{"compound": "beta-Hg", "space_group": "I4/mmm", "system": "neutral He interstitial, 32-atom cell", "method": "PBEsol", "maximum host-atom displacement [angstrom]": 2.294}
{"compound": "cubic MgHfZn₂", "space_group": "Fm-3m, #225", "system": "Cd_Mg defect, 1/8 substitution", "method": "LDA", "remark": "doubtful: it includes the strain energy of another functional's geometry", "ΔE_sub [eV]": 0.33}
{"compound": "rhombohedral La₂IrAg", "space_group": "R-3m, #166", "system": "(11-20) surface, slab thickness = 6.3 Å", "method": "r2SCAN+SOC", "D(E) averaged from about 0.2 eV below to about 0.2 eV above EF [states/eV per atom]": 0.687}
{"compound": "monoclinic TaSi₂C₃", "space_group": "Cm, #8", "system": "Sc_Ta defect (site 2 of 2), 1/6 substitution", "method": "HSE06", "remark": "doubtful: it includes the strain energy of another functional's geometry", "ΔE_sub [eV]": -1.38}
{"compound": "orthorhombic VGe₃O₈", "space_group": "Immm, #71", "method": "PBEsol", "cell volume per atom [A^3/atom]": 9.5}
{"compound": "rhombohedral Mn₃Ga₄", "space_group": "R-3m, #166", "system": "(0001) surface, slab thickness = 6.5 Å", "method": "HISS", "remark": "doubtful", "electron work function [eV]": 4.90}
{"compound": "YMnFeGe₂", "system": "film, in (100) orientation,, around 8 Å in thickness", "method": "HSE06", "calculated electronic band gap [eV]": 0.00}
{"compound": "PtAu", "space_group": "P63/mmc", "method": "r2SCAN+SOC", "ΔEf [eV per atom]": 0.03}
{"compound": "cubic ordered ScSe₀.₂₅S₀.₇₅", "space_group": "Pm-3m, #221", "method": "mBEEF", "D(E) averaged from about 0.4 eV below to about 0.4 eV above EF [states/eV per atom]": 0.582}
{"compound": "monoclinic ordered Hf₀.₄Zr₀.₆C", "space_group": "C2/m, #12", "system": "(1 0 0) surface, slab thickness = 4.7 Å", "method": "WC", "electron work function [eV]": 3.66}
{"compound": "monoclinic ScZr₂Au₆", "space_group": "C2/m, #12", "system": "(0 1 0) surface, slab thickness = 23.0 Å", "method": "PBEsol", "surface energy per unit area [J/m²]": 1.11}
{"compound": "C15 NbCo2", "space_group": "Fd-3m", "system": "Bi substituting for Co, 1 in 16", "method": "r2SCAN-L", "D(E) averaged from about 0.4 eV below to about 0.4 eV above EF [states/eV per atom]": 1.454}
{"compound": "monoclinic W₂MoSeS₃Te₂", "space_group": "Cm, #8", "method": "rev-vdW-DF2", "ΔEf [eV per atom]": -0.62}
{"compound": "monoclinic TiSn₄S₉Se", "space_group": "Cm, #8", "system": "2D form, 2-layer", "method": "r2SCAN+D3(BJ)", "E_vac − E_CBM [eV]": 5.84}
{"compound": "monoclinic ScIn₂Ga₂N₅", "space_group": "Cm, #8", "system": "neutral In_Ga defect (site 2 of 2), 30-atom supercell", "method": "DD-r2SCANH", "calculated largest Eg near the Fermi energy [eV]": 2.402, "calculated HOMO-LUMO energy gap ΔEHL [eV]": 2.402}
{"compound": "Heusler TiRu₂Sn", "method": "r2SCAN", "cell volume per atom [A^3/atom]": 15.3}
{"compound": "Cu2HgIn2S5", "space_group": "Cm", "system": "(010) surface, 7.9 Å film", "method": "r2SCAN+rVV10", "calculated min. direct gap [eV]": 0.799}
{"compound": "Y8Zn2In", "space_group": "C2/m", "system": "(110) surface, 4.8 Å film", "method": "r2SCAN", "electron work function [eV]": 2.99}
{"compound": "orthorhombic Ta₂Ru₂GaAl", "space_group": "Amm2, #38", "method": "optB88-vdW", "D(E) averaged from about 0.4 eV below to about 0.4 eV above EF [states/eV per atom]": 0.621}
{"compound": "orthorhombic Mn₂Rh₃Si", "space_group": "Cmmm, #65", "system": "(0 1 0) surface, slab thickness = 6.3 Å", "method": "PBEsol+DMFT", "largest long-lived d-shell local moment in the paramagnetic state [Bohr magnetons]": 4.098, "highest instantaneous on-site magnetic moment of the d electrons [Bohr magnetons]": 4.179}
{"compound": "monoclinic KAuCdS₂", "space_group": "P2/c, #13", "system": "(0 1 0) surface, slab thickness = 16.0 Å", "method": "r2SCAN", "ionization potential (IP) [eV]": 5.10}
{"compound": "monoclinic GaAlS₂Se", "space_group": "Cm, #8", "system": "(0 1 0) surface, slab thickness = 11.2 Å", "method": "WC", "E_vac − E_CBM [eV]": 3.94}
{"compound": "trigonal LaPdSn", "space_group": "P31m, #157", "system": "neutral Vac_Pd defect (next to 3 La and 6 Sn), 27-atom supercell", "method": "HSE12s", "D(E) averaged from about 0.4 eV below to about 0.4 eV above EF [states/eV per atom]": 0.375}
{"compound": "trigonal HgB₂C₈N₈", "space_group": "P-3m1, #164", "system": "2D form, 2-layer", "method": "LDA", "E_vac − E_CBM [eV]": 5.35}